| Crystal | Space group | System | Theory | Remark | Result |
|---|---|---|---|---|---|
| anatase TiO2 | - | Al atom occupying a Ti lattice site (Al_{Ti}), overall spin moment 2 μB when the defect charge is +1, 1 μB when it is 0 | HISS | the same atoms are lower as another defect; the host itself traps this carrier about as well; this method missed its lab check | (1+/0) charge transition level above the VBM 1.21 eV; (1+/0) charge transition level below the CBM 3.26 eV |
| HfZrO4 | Pc | C on O's site next to Sc on Hf's site, an ordered alloy, in its lowest form at each charge | DD-r²SCAN | the spin is unsure; its two charges lie on unlike sites or axes; not checked against measurements | (1+/1-) charge transition level above the VBM 3.61 eV; ∂(ε(+1/-1) − E_VBM)/∂P 12 meV/GPa; pressure derivative of the (+1/-1) level depth below the conduction-band minimum 2 meV/GPa |
| Ge | - | C–Bi complex (C_{Ge}–Bi_{Ge}), overall spin moment 0 μB when the defect charge is +1, 1 μB when it is 0 | r2SCAN meta-GGA | this method missed its lab check | (1+/0) charge transition level above the VBM 0.21 eV; (1+/0) charge transition level below the CBM 0.23 eV |
| tetragonal InAlP2 | No. 115 | Zn atom occupying an In lattice site (Zn_{In}) | HSE06 hybrid DFT | may be too deep; not checked against measurements | (0/1-) charge transition level above the VBM 0.24 eV; (0/1-) charge transition level below the CBM 2.03 eV |